DFT results

Formula; Space group; Case; Theory; Calculated band gap [eV]; observed
CsBa2Br5; I4/mcm; -; r²SCAN; 4.82; -
Sc2O3; C2/m; -; GGA-PBEsol; 3.77; Sc2O3 (Ia-3): band gap = 5.7 eV
KNO3; R32; -; LDA; 2.92; -
CsBiNb2O7; P4/mmm; -; SCAN; 2.00; -
MoTiTe4; P4/mmm; biaxially strained by +0.75% in the (001) plane; HSE; 0.00; -
AlInGa2O6; P-3m1; biaxially strained by +1% in the (0001) plane; HSE; 3.81; -
SnGe2SiO8; P3m1; -; LDA; 2.63; -
K3Cl2Br; P-6m2; P-6m2 order with 19% unlike pairs; LDA; 4.05; -